Computed values

crystal & symmetry & system & method & remark & total magnetic moment per cell [Bohr magnetons] & largest local magnetic moment (spin contribution) [Bohr magnetons] \\
\hline
barium lanthanum ruthenium oxide (Ba2LaRuO6) & P-1 & Mn substitutional on Ru (Mn_Ru), site fraction 1/4 & PBEsol & not the ground state & 11 & 2.518 \\
magnesium zinc oxide (MgZn5O6) & P-4m2 & Ni substitutional on Zn (Ni_Zn) (site 1 of 3), site fraction 1/20 & r²SCAN+rVV10 & - & 2 & 1.640 \\